Calculated properties

Calculations on Y4GaSi3 in Cm with HSE06 hybrid DFT yield an energy of formation of -0.91 eV per atom. With r2SCAN meta-GGA, we obtain for Sr4PbTe5 in I4/m an energy of formation of -1.73 eV per atom.